Calculations on the GeS2 (010) surface [Fdd2, #43] (film 15.0 angstroms in thickness) with r²SCAN yield an ionization potential of 6.48 eV.
With r2SCAN+D3(BJ), we obtain for a sheet of Ag2TeI6 [P-31m, #162] (1 ML) an ionization potential of 6.05 eV.
Calculations on the Ca2SiS4 (001) surface [Fddd, #70] (film 11.2 angstroms in thickness) with HSE03 yield an ionization potential of 6.61 eV.
With HLE16, we obtain for the CsRbZn2P2 (11-20) surface [P-3m1, #164] (film 10.2 angstroms in thickness) an ionization potential of 3.91 eV.
With HSE06, we obtain for the GaBiTe2 (10-10) surface [R-3m, #166] (film 5.1 angstroms in thickness) an ionization potential of 4.54 eV.
Calculations on a sheet of SbAt3 [R-3, #148] (2L) with r2SCAN+D3(BJ) yield an ionization potential of 5.79 eV.
With BLYP, we obtain for a sheet of InAlCl6 an ionization potential of 7.63 eV.
Calculations on a sheet of Mg2BrI3 [Pm] (2 layers) with r2SCAN+rVV10 yield an ionization potential of 6.65 eV.
With HSE06, we obtain for the SrCuCo2F8 (010) surface [Cmmm, #65] (film 3.6 angstroms in thickness) an ionization potential of 6.42 eV.
With HISS, we obtain for the YMoN3 (010) surface [P21/m, #11] (film 7.3 angstroms in thickness) an ionization potential of 5.25 eV.
Calculations on the Rb2NaRhBr6 (11-20) surface [P-3m1, #164] (film 11.0 angstroms in thickness) with PBEsol yield an ionization potential of 5.62 eV.
With HSE12, we obtain for the orthorhombic perovskite YScO3 (001) surface (film 8.1 angstroms in thickness) an ionization potential of 7.11 eV.
With r²SCAN, we obtain for the (010) surface of Sn2GeSiO8 [Imm2] (9.7 Å film) an ionization potential of 7.40 eV.
With HSEsol, we obtain for the Sr4O3F2 (010) surface [C2/m, #12] (film 3.6 angstroms in thickness) an ionization potential of 4.16 eV.
Calculations on the CuAsO4 (110) surface [I41md, #109] (film 9.0 angstroms in thickness) with PBEsol+U yield an ionization potential of 7.86 eV.
Calculations on a (11-20) film of Gd2O3 (≈7 Å thick, Gd → La substitution at the outermost Gd sites) with PBEsol yield an ionization potential of 3.65 eV.